Calculated properties

Al(iPr-amd)Cl adsorbed on Al/Ni-terminated NiAl(110) (iPr-amd: N,N'-diisopropylacetamidinate) was studied in r²SCAN+rVV10//rev-vdW-DF2 (remark: the same calculation in rev-vdW-DF2 missed its lab check), where its formation energy (reference states: Al(s), CH4(g), NH3(g), HCl(g), H2(g)) equals 3.53 eV.

An O atom (bonded to 2 In and 1 Zn at 1.91 to 2.10 Å) in am-InGaZnO4 (defect-free quenched configuration #6) was studied in LAK on r²SCAN geometries (remark: such values missed their lab check; a learned potential made the glass), where its ¹⁷O NMR quadrupolar coupling parameter C_Q equals 4.98 MHz.